Simulation summary

## monoclinic ZrO2 (#14), Mn interstitial (Mn_i)
r2SCAN with HSE06 band edges results
remark: a lower state may be missing
zero phonon line (electron capture at charge +3): 2.92 eV
relaxation energy (electron capture at charge +3): 1.00 eV
mean phonon energy (electron capture at charge +3): 59 meV
lower bound on the Huang Rhys factor (electron capture at charge +3): 16.9
classical barrier to nonradiative capture (electron capture at charge +3): 0.92 eV
emission width at 300 K (electron capture at charge +3): 0.63 eV

## ZrSiO4 (I41/amd), interstitial Na
DD-RSH-CAM results
remark: a lower state may be missing; the carriers may be the host's own; this method missed its lab check on levels
zero phonon line (hole capture at charge 0): 6.54 eV
relaxation energy (hole capture at charge 0): 0.94 eV
mean phonon energy (hole capture at charge 0): 90 meV
lower bound on the Huang Rhys factor (hole capture at charge 0): 10.4
classical barrier to nonradiative capture (hole capture at charge 0): 8.35 eV
emission peak if radiative (hole capture at charge 0): 5.60 eV

## zinc-blende BP (F-43m), interstitial W
DD-RSH-CAM results
remark: a lower state may be missing; this method missed its lab check on levels
zero phonon line (electron capture at charge +1): 1.20 eV

## alpha-quartz SiO2 (#154), B-on-Si substitution (B_Si)
DFT-HSE06 results
remark: a lower state may be missing; not checked against measurements
zero phonon line (electron capture at charge 0): 6.01 eV
relaxation energy (electron capture at charge 0): 1.57 eV
mean phonon energy (electron capture at charge 0): 107 meV
lower bound on the Huang Rhys factor (electron capture at charge 0): 14.7
classical barrier to nonradiative capture (electron capture at charge 0): 3.14 eV
emission peak if radiative (electron capture at charge 0): 4.44 eV

## As2Se3 (#12), Ge-on-As substitution (Ge_As), on the 4i site with 6 Se neighbours at a mean 2.68 Å
r2SCAN+rVV10 with HSE06 band edges results
remark: a charge may not be stable; this method missed its lab check on levels
zero phonon line (electron capture at charge 0): 0.56 eV
relaxation energy (electron capture at charge 0): 0.20 eV
mean phonon energy (electron capture at charge 0): 20 meV
lower bound on the Huang Rhys factor (electron capture at charge 0): 9.8
classical barrier to nonradiative capture (electron capture at charge 0): 0.17 eV
emission width at 300 K (electron capture at charge 0): 0.24 eV

## zinc-blende AlP, Y-on-Al substitution (Y_Al)
DD-RSH-CAM results
remark: not converged with the cell's size; a charge may not be stable
zero phonon line (electron capture at charge +1): 2.24 eV
relaxation energy (electron capture at charge +1): 0.44 eV
mean phonon energy (electron capture at charge +1): 30 meV
lower bound on the Huang Rhys factor (electron capture at charge +1): 14.7
classical barrier to nonradiative capture (electron capture at charge +1): 1.81 eV
emission peak if radiative (electron capture at charge +1): 1.79 eV

## zinc-blende GeSi, I-on-Ge substitution (I_Ge)
DD-RSH-CAM results
remark: a charge may not be stable
zero phonon line (electron capture at charge +2): 0.75 eV
relaxation energy (electron capture at charge +2): 0.03 eV
emission peak if radiative (electron capture at charge +2): 0.72 eV
emission width at 300 K (electron capture at charge +2): 0.10 eV

## GaInZnO4 (#160), Ti interstitial (Ti_i)
r2SCAN with HSE06 band edges + a polaron self-interaction correction results
remark: a lower state may be missing; an unsure finite-size correction; the guest may have taken a host atom's site
zero phonon line (hole capture at charge +3): 2.07 eV
relaxation energy (hole capture at charge +3): 1.04 eV
mean phonon energy (hole capture at charge +3): 66 meV
lower bound on the Huang Rhys factor (hole capture at charge +3): 15.8
classical barrier to nonradiative capture (hole capture at charge +3): 0.25 eV
emission width at 300 K (hole capture at charge +3): 0.67 eV